{"formula": "CaBiO2Br", "sg": "I4mm", "xc": "r²SCAN", "crystal density [g/cm³]": 6.06, "cohesive energy (E_coh) [eV atom⁻¹]": 4.39}